Relaxed structures from a DFT study of P at the coincidence interface of Cu(111) with two sheets of graphene

They can include metastable forms and reference structures, such as a clean host or a free molecule. Learned potentials proposed many of the starting structures, and made any amorphous part.

A periodic cell (C52Cu84P), relaxed in r2SCAN+rVV10 with the first 38 atoms held:
137
Lattice="7.5521 4.3602 0 -7.5521 4.3602 0 0 0 22.0995" pbc="T T T"
C -0.976 0.972 15.995
C 1.734 1.643 15.992
C 3.09 1.979 15.993
C -0.589 2.314 15.988
C 0.766 2.649 15.987
C -2.912 2.985 15.992
C -1.557 3.321 15.987
C 3.477 3.32 15.992
C -5.236 3.655 15.992
C 4.833 3.656 15.995
C -3.881 3.991 15.993
C 1.154 3.991 15.98
C 2.509 4.326 15.987
C -6.204 4.662 15.993
C -1.17 4.662 15.98
C 0.186 4.997 15.978
C 5.22 4.997 15.995
C -3.493 5.333 15.992
C -2.138 5.668 15.987
C 2.897 5.668 15.988
C 4.252 6.003 15.995
C 0.573 6.339 15.98
C 1.929 6.674 15.987
C -1.75 7.01 15.988
C -0.395 7.345 15.987
C -0.008 8.686 15.992
Cu -1.072 1.363 19.25
Cu 5.219 3.543 19.25
Cu 3.962 5.725 19.25
Cu 1.446 1.365 19.251
Cu -4.851 3.544 19.251
Cu -2.331 3.541 19.253
Cu 0.188 3.544 19.256
Cu 2.705 3.545 19.253
Cu -3.59 5.722 19.251
Cu -1.074 5.722 19.256
Cu 1.443 5.726 19.256
Cu 0.183 7.905 19.253
Cu -2.324 2.099 1.209
Cu 0.194 2.105 1.21
Cu 2.715 2.103 1.204
Cu -6.1 4.282 1.208
Cu -3.581 4.28 1.206
Cu -1.063 4.281 1.213
Cu 1.452 4.282 1.213
Cu 3.972 4.281 1.208
Cu 6.491 4.284 1.209
Cu -2.319 6.462 1.208
Cu 0.197 6.463 1.211
Cu 2.712 6.459 1.21
Cu -1.055 1.383 3.249
Cu 1.463 1.384 3.242
Cu -4.835 3.559 3.246
Cu 2.717 3.562 3.249
Cu 5.239 3.561 3.248
Cu -3.573 5.739 3.24
Cu -2.317 3.556 3.25
Cu 0.202 3.562 3.263
Cu -1.054 5.74 3.253
Cu 1.458 5.742 3.254
Cu 3.976 5.74 3.253
Cu 0.201 7.922 3.257
Cu 0.208 0.665 5.282
Cu -3.578 2.834 5.298
Cu -1.058 2.836 5.304
Cu 1.466 2.836 5.304
Cu 3.98 2.837 5.277
Cu -4.835 5.015 5.276
Cu -2.31 5.014 5.283
Cu 0.208 5.015 5.308
Cu 2.712 5.018 5.294
Cu 5.239 5.024 5.284
Cu -1.062 7.19 5.304
Cu 1.456 7.195 5.298
Cu -2.318 2.127 7.346
Cu 0.213 2.118 7.343
Cu 2.731 2.113 7.32
Cu -6.1 4.288 7.32
Cu -3.567 4.285 7.301
Cu -1.039 4.296 7.336
Cu 3.981 4.313 7.299
Cu 6.521 4.314 7.293
Cu -2.33 6.471 7.344
Cu 0.201 6.472 7.346
Cu 2.709 6.475 7.343
Cu 1.484 4.279 7.359
Cu 5.321 3.732 9.266
P -3.853 5.529 9.285
Cu 1.404 1.388 9.41
Cu -1.054 1.472 9.38
Cu -4.892 3.502 9.415
Cu 2.799 3.524 9.402
Cu -2.336 3.625 9.392
Cu 0.211 3.587 9.382
Cu 1.473 5.711 9.392
Cu -1.014 5.773 9.366
Cu 3.968 5.761 9.37
Cu 0.197 7.936 9.37
Cu -2.762 6.519 10.87
C 0.872 7.648 12.748
C 0.293 1.278 12.756
C 1.648 1.612 12.782
C -2.029 1.948 12.783
C -0.675 2.282 12.77
C -4.355 2.619 12.763
C -2.999 2.952 12.794
C 2.032 2.956 12.797
C 3.382 3.299 12.847
C -5.325 3.623 12.758
C -0.288 3.623 12.779
C 1.066 3.961 12.767
C 6.106 3.969 12.815
C -2.611 4.289 12.847
C -1.254 4.626 12.832
C 3.778 4.636 12.814
C -4.94 4.963 12.81
C 5.135 4.969 12.81
C 1.456 5.301 12.755
C 2.81 5.639 12.763
C -0.861 5.966 12.825
C 0.488 6.306 12.767
C -1.83 6.981 12.838
C -0.094 8.657 12.768
C -3.585 5.291 12.867
C -3.2 6.644 12.884
Cu 0.19 0.644 21.271
Cu -3.588 2.819 21.272
Cu -1.072 2.821 21.274
Cu 1.447 2.823 21.274
Cu 3.967 2.821 21.272
Cu -4.846 5.002 21.272
Cu -2.329 5.001 21.274
Cu 0.188 5.003 21.276
Cu 2.705 5 21.273
Cu 5.224 5.001 21.27
Cu -1.069 7.183 21.274
Cu 1.448 7.183 21.273

A periodic cell (C52Cu83P), relaxed in r2SCAN+rVV10 with the first 38 atoms held:
136
Lattice="7.5521 4.3602 0 -7.5521 4.3602 0 0 0 22.0995" pbc="T T T"
C -0.976 0.972 15.995
C 1.734 1.643 15.992
C 3.09 1.979 15.993
C -0.589 2.314 15.988
C 0.766 2.649 15.987
C -2.912 2.985 15.992
C -1.557 3.321 15.987
C 3.477 3.32 15.992
C -5.236 3.655 15.992
C 4.833 3.656 15.995
C -3.881 3.991 15.993
C 1.154 3.991 15.98
C 2.509 4.326 15.987
C -6.204 4.662 15.993
C -1.17 4.662 15.98
C 0.186 4.997 15.978
C 5.22 4.997 15.995
C -3.493 5.333 15.992
C -2.138 5.668 15.987
C 2.897 5.668 15.988
C 4.252 6.003 15.995
C 0.573 6.339 15.98
C 1.929 6.674 15.987
C -1.75 7.01 15.988
C -0.395 7.345 15.987
C -0.008 8.686 15.992
Cu -1.072 1.363 19.25
Cu 5.219 3.543 19.25
Cu 3.962 5.725 19.25
Cu 1.446 1.365 19.251
Cu -4.851 3.544 19.251
Cu -2.331 3.541 19.253
Cu 0.188 3.544 19.256
Cu 2.705 3.545 19.253
Cu -3.59 5.722 19.251
Cu -1.074 5.722 19.256
Cu 1.443 5.726 19.256
Cu 0.183 7.905 19.253
Cu -2.326 2.095 1.23
Cu 0.191 2.094 1.23
Cu 2.709 2.093 1.234
Cu -6.104 4.275 1.231
Cu -3.584 4.274 1.231
Cu -1.069 4.273 1.235
Cu 1.449 4.274 1.231
Cu 3.967 4.273 1.23
Cu 6.484 4.275 1.233
Cu -2.326 6.454 1.23
Cu 0.19 6.454 1.231
Cu 2.709 6.455 1.225
Cu -1.059 1.371 3.284
Cu 1.452 1.371 3.284
Cu -2.322 3.55 3.29
Cu 0.195 3.547 3.284
Cu 5.229 3.549 3.283
Cu -4.839 3.552 3.279
Cu 2.713 3.55 3.289
Cu -3.578 5.733 3.284
Cu -1.067 5.732 3.284
Cu 1.452 5.73 3.278
Cu 3.973 5.73 3.278
Cu 0.195 7.911 3.289
Cu 0.198 0.643 5.345
Cu -3.581 2.824 5.329
Cu -1.067 2.82 5.346
Cu 1.451 2.826 5.345
Cu 3.972 2.826 5.345
Cu -4.841 5.024 5.326
Cu -2.327 5.002 5.346
Cu 0.176 4.992 5.325
Cu 2.71 5.001 5.326
Cu 5.247 4.993 5.324
Cu -1.064 7.179 5.345
Cu 1.449 7.184 5.327
P 2.711 6.457 7.308
Cu -2.327 2.103 7.388
Cu 0.197 2.099 7.396
Cu 2.714 2.095 7.401
Cu -6.097 4.27 7.39
Cu -3.58 4.27 7.392
Cu -1.062 4.278 7.402
Cu 1.458 4.28 7.39
Cu 3.965 4.281 7.386
Cu 6.488 4.28 7.397
Cu -2.321 6.456 7.396
Cu 0.2 6.459 7.389
Cu -1.074 1.379 9.423
Cu 1.453 1.363 9.427
Cu -4.842 3.545 9.431
Cu 0.203 3.558 9.431
Cu 5.222 3.556 9.421
Cu -3.58 5.72 9.429
Cu -1.053 5.736 9.431
Cu 1.459 5.735 9.428
Cu 3.962 5.734 9.422
Cu 2.713 3.54 9.459
Cu -2.317 3.556 9.464
Cu 0.186 7.919 9.458
C 0.388 1.319 12.692
C 1.743 1.655 12.687
C -1.936 1.991 12.706
C -0.58 2.326 12.695
C -4.259 2.662 12.711
C -2.904 2.997 12.705
C 2.131 2.997 12.69
C 3.486 3.333 12.696
C -5.227 3.667 12.702
C -0.193 3.668 12.69
C 1.163 4.004 12.694
C 6.197 4.003 12.701
C -2.517 4.338 12.691
C -1.161 4.674 12.689
C 3.873 4.675 12.71
C -4.841 5.009 12.692
C 5.229 5.01 12.71
C -3.485 5.345 12.688
C 1.55 5.345 12.704
C 2.905 5.681 12.714
C -0.774 6.015 12.691
C 0.582 6.351 12.701
C -3.098 6.687 12.691
C -1.743 7.022 12.695
C 0.969 7.692 12.701
C 0.001 8.698 12.697
Cu 0.185 0.638 21.284
Cu -3.59 2.818 21.283
Cu -1.072 2.817 21.285
Cu 1.446 2.815 21.286
Cu 3.962 2.816 21.284
Cu -4.85 4.997 21.285
Cu -2.332 4.998 21.285
Cu 0.185 4.997 21.288
Cu 2.703 4.997 21.285
Cu 5.22 4.997 21.284
Cu -1.075 7.179 21.285
Cu 1.442 7.178 21.285

A slab (C52Cu83P), relaxed in r2SCAN+rVV10 with the first 38 atoms held:
136
Lattice="7.5521 4.3602 0 -7.5521 4.3602 0 0 0 31.86" pbc="T T F"
C -0.976 0.972 9.832
C 1.734 1.643 9.83
C 3.09 1.979 9.83
C -0.589 2.314 9.825
C 0.766 2.649 9.824
C -2.912 2.985 9.829
C -1.557 3.321 9.824
C 3.477 3.32 9.829
C -5.236 3.655 9.83
C 4.833 3.656 9.832
C -3.881 3.991 9.83
C 1.154 3.991 9.818
C 2.509 4.326 9.824
C -6.204 4.662 9.83
C -1.17 4.662 9.818
C 0.186 4.997 9.815
C 5.22 4.997 9.832
C -3.493 5.333 9.83
C -2.138 5.668 9.824
C 2.897 5.668 9.825
C 4.252 6.003 9.832
C 0.573 6.339 9.818
C 1.929 6.674 9.824
C -1.75 7.01 9.825
C -0.395 7.345 9.824
C -0.008 8.686 9.829
Cu -1.072 1.363 13.087
Cu 1.446 1.365 13.088
Cu -4.851 3.544 13.088
Cu -2.331 3.541 13.09
Cu 0.188 3.544 13.093
Cu 2.705 3.545 13.09
Cu 5.219 3.543 13.087
Cu -3.59 5.722 13.088
Cu -1.074 5.722 13.093
Cu 1.443 5.726 13.093
Cu 3.962 5.725 13.087
Cu 0.183 7.905 13.09
C 0.393 1.284 6.467
C 1.748 1.62 6.467
C -1.931 1.955 6.467
C -0.575 2.29 6.467
C -4.255 2.626 6.467
C -2.899 2.961 6.467
C 2.136 2.961 6.466
C 3.491 3.297 6.467
C -5.223 3.632 6.467
C -0.188 3.632 6.465
C 1.167 3.967 6.465
C 6.202 3.967 6.467
C -2.512 4.303 6.466
C -1.156 4.638 6.465
C 3.879 4.638 6.467
C -4.835 4.974 6.467
C 5.234 4.974 6.468
C -3.48 5.309 6.467
C 1.555 5.309 6.465
C 2.91 5.644 6.467
C -0.769 5.98 6.465
C 0.587 6.315 6.465
C -3.093 6.651 6.467
C -1.737 6.986 6.467
C 0.974 7.657 6.466
C 0.006 8.663 6.467
Cu 0.186 0.636 15.126
Cu -3.59 2.818 15.125
Cu -1.073 2.817 15.127
Cu 1.445 2.817 15.128
Cu 3.961 2.818 15.126
Cu -4.851 4.997 15.126
Cu -2.335 4.997 15.128
Cu 0.186 4.997 15.13
Cu 2.706 4.999 15.127
Cu 5.222 4.998 15.124
Cu -1.075 7.176 15.127
Cu 1.444 7.177 15.127
Cu -2.329 2.092 17.177
Cu 0.189 2.092 17.174
Cu 2.708 2.092 17.178
Cu -6.104 4.272 17.179
Cu -3.589 4.275 17.179
Cu -1.071 4.274 17.175
Cu 1.451 4.275 17.174
Cu 3.969 4.274 17.177
Cu 6.484 4.271 17.178
Cu -2.33 6.454 17.179
Cu 0.189 6.454 17.179
Cu 2.709 6.455 17.178
Cu -1.066 1.367 19.232
Cu 1.452 1.366 19.233
Cu -4.841 3.548 19.238
Cu -2.326 3.549 19.232
Cu 0.193 3.549 19.222
Cu 2.713 3.549 19.232
Cu 5.228 3.55 19.238
Cu -3.582 5.728 19.241
Cu -1.068 5.73 19.233
Cu 1.454 5.73 19.232
Cu 3.968 5.728 19.241
Cu 0.193 7.91 19.242
Cu 0.191 0.647 21.302
Cu -3.591 2.819 21.297
Cu -1.07 2.819 21.277
Cu 1.452 2.82 21.277
Cu 3.971 2.82 21.296
Cu -4.841 4.999 21.296
Cu -2.321 4.997 21.301
Cu 0.191 5.003 21.277
Cu 2.701 4.997 21.303
Cu 5.221 4.997 21.297
Cu -1.068 7.184 21.296
Cu 1.451 7.184 21.297
Cu -2.336 2.088 23.332
Cu 0.194 2.112 23.34
Cu 2.721 2.087 23.332
Cu -1.051 4.267 23.339
Cu 1.435 4.266 23.34
Cu 0.192 6.469 23.332
Cu -6.098 4.291 23.354
Cu -3.569 4.265 23.354
Cu 3.956 4.267 23.355
Cu 6.484 4.292 23.355
Cu -2.31 6.45 23.353
Cu 2.696 6.448 23.355
Cu -1.054 1.391 25.401
Cu 1.446 1.389 25.399
Cu -4.839 3.548 25.386
Cu -2.298 3.547 25.401
Cu 2.689 3.546 25.4
P 0.197 3.551 25.42
Cu 5.229 3.551 25.386
Cu -3.582 5.73 25.373
Cu -1.05 5.713 25.398
Cu 1.44 5.711 25.4
Cu 3.972 5.73 25.372
Cu 0.195 7.909 25.373

A slab (C52Cu84P), relaxed in r2SCAN+rVV10 with the first 38 atoms held:
137
Lattice="7.5521 4.3602 0 -7.5521 4.3602 0 0 0 31.86" pbc="T T F"
C -0.976 0.972 9.832
C 1.734 1.643 9.83
C 3.09 1.979 9.83
C -0.589 2.314 9.825
C 0.766 2.649 9.824
C -2.912 2.985 9.829
C -1.557 3.321 9.824
C 3.477 3.32 9.829
C -5.236 3.655 9.83
C 4.833 3.656 9.832
C -3.881 3.991 9.83
C 1.154 3.991 9.818
C 2.509 4.326 9.824
C -6.204 4.662 9.83
C -1.17 4.662 9.818
C 0.186 4.997 9.815
C 5.22 4.997 9.832
C -3.493 5.333 9.83
C -2.138 5.668 9.824
C 2.897 5.668 9.825
C 4.252 6.003 9.832
C 0.573 6.339 9.818
C 1.929 6.674 9.824
C -1.75 7.01 9.825
C -0.395 7.345 9.824
C -0.008 8.686 9.829
Cu -1.072 1.363 13.087
Cu 1.446 1.365 13.088
Cu -4.851 3.544 13.088
Cu -2.331 3.541 13.09
Cu 0.188 3.544 13.093
Cu 2.705 3.545 13.09
Cu 5.219 3.543 13.087
Cu -3.59 5.722 13.088
Cu -1.074 5.722 13.093
Cu 1.443 5.726 13.093
Cu 3.962 5.725 13.087
Cu 0.183 7.905 13.09
C 0.311 1.322 6.468
C 1.666 1.657 6.468
C -2.013 1.993 6.469
C -0.657 2.328 6.468
C -4.337 2.664 6.469
C -2.981 2.999 6.469
C 2.054 2.999 6.468
C 3.409 3.334 6.469
C -5.305 3.67 6.469
C -0.27 3.67 6.467
C 1.085 4.005 6.467
C 6.12 4.005 6.469
C -2.594 4.341 6.468
C 7.476 4.341 6.469
C -1.238 4.676 6.467
C 3.796 4.676 6.469
C -4.917 5.011 6.469
C 5.152 5.011 6.469
C -3.562 5.347 6.469
C 1.473 5.347 6.467
C 2.828 5.682 6.468
C -0.851 6.018 6.467
C 0.505 6.353 6.467
C -3.175 6.688 6.469
C -1.819 7.024 6.468
C 0.892 7.695 6.468
Cu 0.186 0.638 15.126
Cu -3.591 2.816 15.128
Cu -1.074 2.815 15.124
Cu 1.445 2.817 15.13
Cu 3.961 2.817 15.126
Cu -4.849 4.997 15.123
Cu -2.333 4.995 15.128
Cu 0.185 4.995 15.13
Cu 2.702 4.997 15.124
Cu 5.219 4.998 15.125
Cu -1.074 7.178 15.123
Cu 1.444 7.179 15.128
Cu -2.326 2.093 17.178
Cu 0.188 2.094 17.178
Cu 2.708 2.091 17.178
Cu -6.103 4.274 17.175
Cu -3.588 4.273 17.178
Cu -1.069 4.271 17.178
Cu 1.45 4.274 17.179
Cu 3.965 4.274 17.176
Cu 6.483 4.272 17.173
Cu -2.327 6.453 17.174
Cu 0.188 6.454 17.174
Cu 2.707 6.451 17.178
Cu -1.069 1.364 19.232
Cu 1.448 1.367 19.235
Cu -4.845 3.546 19.235
Cu -2.329 3.547 19.236
Cu 0.193 3.546 19.236
Cu 2.708 3.544 19.236
Cu 5.223 3.547 19.23
Cu -3.584 5.727 19.233
Cu -1.069 5.725 19.231
Cu 1.446 5.728 19.232
Cu 3.967 5.729 19.235
Cu 0.191 7.908 19.23
Cu 0.189 0.638 21.29
Cu -3.588 2.82 21.304
Cu -1.07 2.815 21.286
Cu 1.448 2.818 21.304
Cu 3.965 2.82 21.291
Cu -4.843 5.001 21.288
Cu -2.328 4.999 21.291
Cu 0.188 4.999 21.289
Cu 2.703 5.001 21.285
Cu 5.223 4.998 21.289
Cu -1.07 7.179 21.279
Cu 1.447 7.18 21.29
Cu -2.321 2.08 23.346
Cu 0.188 2.079 23.347
Cu 2.725 2.098 23.347
Cu -6.096 4.277 23.334
Cu -3.573 4.285 23.347
Cu -1.067 4.269 23.337
Cu 1.44 4.285 23.346
Cu 3.963 4.277 23.336
Cu 6.484 4.264 23.343
Cu -2.316 6.459 23.345
Cu 0.183 6.458 23.343
Cu 2.694 6.459 23.346
Cu -1.065 1.352 25.409
Cu 1.482 1.384 25.372
Cu -2.324 3.515 25.372
Cu 0.192 3.515 25.372
Cu -4.812 3.566 25.372
Cu 2.682 3.564 25.372
Cu 5.158 3.588 25.408
Cu -1.065 5.65 25.411
Cu -3.569 5.736 25.408
Cu 1.439 5.736 25.408
Cu 3.94 5.744 25.372
Cu 0.266 7.949 25.403
P -1.059 7.189 26.992

A slab (C52Cu84P), relaxed in r2SCAN+rVV10 with the first 38 atoms held:
137
Lattice="7.5521 4.3602 0 -7.5521 4.3602 0 0 0 31.86" pbc="T T F"
C -0.976 0.972 9.832
C 1.734 1.643 9.83
C 3.09 1.979 9.83
C -0.589 2.314 9.825
C 0.766 2.649 9.824
C -2.912 2.985 9.829
C -1.557 3.321 9.824
C 3.477 3.32 9.829
C -5.236 3.655 9.83
C 4.833 3.656 9.832
C -3.881 3.991 9.83
C 1.154 3.991 9.818
C 2.509 4.326 9.824
C -6.204 4.662 9.83
C -1.17 4.662 9.818
C 0.186 4.997 9.815
C 5.22 4.997 9.832
C -3.493 5.333 9.83
C -2.138 5.668 9.824
C 2.897 5.668 9.825
C 4.252 6.003 9.832
C 0.573 6.339 9.818
C 1.929 6.674 9.824
C -1.75 7.01 9.825
C -0.395 7.345 9.824
C -0.008 8.686 9.829
Cu -1.072 1.363 13.087
Cu 1.446 1.365 13.088
Cu -4.851 3.544 13.088
Cu -2.331 3.541 13.09
Cu 0.188 3.544 13.093
Cu 2.705 3.545 13.09
Cu 5.219 3.543 13.087
Cu -3.59 5.722 13.088
Cu -1.074 5.722 13.093
Cu 1.443 5.726 13.093
Cu 3.962 5.725 13.087
Cu 0.183 7.905 13.09
C 0.267 1.241 6.463
C 1.622 1.576 6.463
C -2.057 1.912 6.464
C -0.701 2.247 6.463
C -4.381 2.583 6.463
C -3.025 2.918 6.464
C 2.01 2.918 6.463
C 3.365 3.253 6.464
C -5.349 3.589 6.463
C -0.314 3.589 6.462
C 1.042 3.924 6.462
C 6.076 3.924 6.464
C -2.638 4.26 6.463
C -1.282 4.595 6.462
C 3.752 4.595 6.464
C -4.962 4.93 6.464
C 5.108 4.93 6.464
C -3.606 5.266 6.464
C 1.429 5.266 6.462
C 2.784 5.601 6.463
C -0.895 5.937 6.462
C 0.46 6.272 6.462
C -3.219 6.607 6.464
C -1.863 6.943 6.463
C 0.848 7.613 6.463
C -0.12 8.62 6.463
Cu 0.186 0.636 15.126
Cu -3.592 2.816 15.126
Cu -1.075 2.815 15.127
Cu 1.445 2.817 15.127
Cu 3.962 2.815 15.123
Cu -4.85 4.996 15.126
Cu -2.333 4.996 15.125
Cu 0.185 4.995 15.129
Cu 2.702 4.996 15.127
Cu 5.219 4.997 15.124
Cu -1.075 7.177 15.125
Cu 1.443 7.179 15.128
Cu -2.329 2.091 17.181
Cu 0.189 2.092 17.176
Cu 2.708 2.093 17.174
Cu -6.105 4.272 17.18
Cu -3.586 4.272 17.174
Cu -1.072 4.272 17.175
Cu 1.448 4.271 17.182
Cu 3.965 4.269 17.174
Cu 6.482 4.271 17.174
Cu -2.328 6.452 17.179
Cu 0.187 6.453 17.175
Cu 2.706 6.451 17.176
Cu -1.068 1.361 19.231
Cu 1.45 1.367 19.23
Cu -4.843 3.545 19.23
Cu -2.329 3.545 19.237
Cu 0.185 3.544 19.231
Cu 2.707 3.543 19.237
Cu 5.223 3.545 19.235
Cu -3.588 5.724 19.235
Cu -1.069 5.724 19.236
Cu 1.445 5.728 19.232
Cu 3.962 5.722 19.23
Cu 0.188 7.905 19.237
Cu 0.19 0.64 21.29
Cu -3.589 2.811 21.289
Cu -1.072 2.813 21.29
Cu 1.441 2.819 21.288
Cu 3.964 2.816 21.293
Cu -4.851 4.995 21.289
Cu -2.33 4.997 21.292
Cu 0.19 4.995 21.29
Cu 2.701 4.998 21.29
Cu 5.222 5 21.29
Cu -1.071 7.177 21.295
Cu 1.45 7.178 21.29
Cu 0.19 2.092 23.335
Cu 2.707 2.086 23.337
Cu -6.114 4.265 23.349
Cu -3.591 4.274 23.337
Cu -1.064 4.276 23.341
Cu 3.973 4.273 23.341
Cu 6.478 4.274 23.341
Cu 0.19 6.445 23.34
Cu 2.709 6.451 23.335
Cu -2.327 2.105 23.352
Cu 1.46 4.265 23.351
Cu -2.328 6.451 23.354
Cu -1.067 1.396 25.371
Cu 1.422 1.351 25.37
Cu -4.869 3.529 25.37
Cu 0.216 3.531 25.371
Cu 2.722 3.537 25.405
Cu -2.326 3.562 25.406
Cu 5.231 3.616 25.426
Cu -3.654 5.687 25.413
Cu -1.001 5.694 25.424
Cu 1.477 5.711 25.371
Cu 3.968 5.754 25.371
Cu 0.183 7.9 25.401
P -2.341 6.438 27.012

A slab (C52Cu84P), relaxed in r2SCAN+rVV10 with the first 38 atoms held:
137
Lattice="7.5521 4.3602 0 -7.5521 4.3602 0 0 0 31.86" pbc="T T F"
C -0.976 0.972 9.832
C 1.734 1.643 9.83
C 3.09 1.979 9.83
C -0.589 2.314 9.825
C 0.766 2.649 9.824
C -2.912 2.985 9.829
C -1.557 3.321 9.824
C 3.477 3.32 9.829
C -5.236 3.655 9.83
C 4.833 3.656 9.832
C -3.881 3.991 9.83
C 1.154 3.991 9.818
C 2.509 4.326 9.824
C -6.204 4.662 9.83
C -1.17 4.662 9.818
C 0.186 4.997 9.815
C 5.22 4.997 9.832
C -3.493 5.333 9.83
C -2.138 5.668 9.824
C 2.897 5.668 9.825
C 4.252 6.003 9.832
C 0.573 6.339 9.818
C 1.929 6.674 9.824
C -1.75 7.01 9.825
C -0.395 7.345 9.824
C -0.008 8.686 9.829
Cu -1.072 1.363 13.087
Cu 1.446 1.365 13.088
Cu -4.851 3.544 13.088
Cu -2.331 3.541 13.09
Cu 0.188 3.544 13.093
Cu 2.705 3.545 13.09
Cu 5.219 3.543 13.087
Cu -3.59 5.722 13.088
Cu -1.074 5.722 13.093
Cu 1.443 5.726 13.093
Cu 3.962 5.725 13.087
Cu 0.183 7.905 13.09
P -0.626 4.149 4.246
C -0.117 3.621 6.034
C -1.141 4.686 6.03
C 1.235 3.99 6.338
C -2.493 4.318 6.337
C -0.72 6.018 6.349
C -0.539 2.289 6.353
C -2.863 2.985 6.441
C 1.605 5.322 6.44
C 0.624 6.336 6.447
C 0.43 1.302 6.483
C 1.79 1.639 6.477
C -1.882 1.971 6.451
C -4.212 2.648 6.536
C 2.183 2.984 6.46
C 3.543 3.315 6.522
C -5.185 3.65 6.546
C 3.927 4.657 6.548
C -4.802 4.993 6.522
C 5.282 4.995 6.548
C -3.441 5.323 6.458
C 2.954 5.66 6.537
C -3.048 6.668 6.476
C -1.688 7.005 6.481
C 1.012 7.672 6.545
C 6.248 3.987 6.551
C 0.046 8.681 6.55
Cu 0.185 0.638 15.125
Cu -3.592 2.817 15.125
Cu -1.074 2.816 15.126
Cu 1.445 2.817 15.127
Cu 3.962 2.816 15.125
Cu -4.85 4.997 15.125
Cu -2.333 4.996 15.127
Cu 0.185 4.997 15.129
Cu 2.703 4.997 15.126
Cu 5.22 4.997 15.123
Cu -1.074 7.177 15.126
Cu 1.443 7.178 15.127
Cu -2.328 2.093 17.176
Cu 0.19 2.093 17.176
Cu 2.708 2.093 17.176
Cu -6.104 4.274 17.176
Cu -3.587 4.273 17.176
Cu -1.069 4.273 17.177
Cu 1.449 4.273 17.177
Cu 3.966 4.273 17.175
Cu 6.483 4.274 17.175
Cu -2.327 6.453 17.176
Cu 0.19 6.454 17.177
Cu 2.707 6.453 17.176
Cu -1.07 1.366 19.233
Cu 1.448 1.366 19.233
Cu -4.846 3.546 19.233
Cu -2.328 3.546 19.233
Cu 0.189 3.546 19.233
Cu 2.707 3.546 19.233
Cu 5.224 3.546 19.233
Cu -3.587 5.726 19.233
Cu -1.07 5.726 19.233
Cu 1.448 5.726 19.233
Cu 3.965 5.726 19.233
Cu 0.189 7.906 19.233
Cu 0.189 0.639 21.29
Cu -3.587 2.819 21.29
Cu -1.07 2.819 21.29
Cu 1.448 2.819 21.29
Cu 3.965 2.819 21.29
Cu -4.846 4.999 21.29
Cu -2.328 4.999 21.29
Cu 0.189 4.999 21.29
Cu 2.706 4.999 21.29
Cu 5.224 4.999 21.29
Cu -1.07 7.18 21.29
Cu 1.448 7.179 21.29
Cu -2.324 2.095 23.342
Cu 0.194 2.095 23.342
Cu 2.711 2.095 23.342
Cu -6.1 4.276 23.342
Cu -3.582 4.276 23.342
Cu -1.065 4.276 23.342
Cu 1.453 4.276 23.342
Cu 3.97 4.276 23.342
Cu 6.487 4.276 23.342
Cu -2.324 6.456 23.342
Cu 0.194 6.456 23.342
Cu 2.711 6.456 23.342
Cu -1.066 1.368 25.38
Cu 1.452 1.368 25.38
Cu -4.842 3.548 25.38
Cu -2.324 3.548 25.38
Cu 0.193 3.548 25.38
Cu 2.71 3.548 25.38
Cu 5.228 3.548 25.38
Cu -3.583 5.728 25.38
Cu -1.066 5.728 25.38
Cu 1.452 5.728 25.38
Cu 3.969 5.728 25.38
Cu 0.193 7.908 25.38
